MEAM (force field) run on NiPd intermetallic in R-3m, rhombohedral, (11-20) surface, film thickness 5.3 Å finished: surface energy per unit area = 1.66 J/m²